First-principles data

Task: estimate the LDA result for Sc2InN3 (#71) (-1.2% [100] uniaxial strain).
Answer: V/N 11 Å³ per atom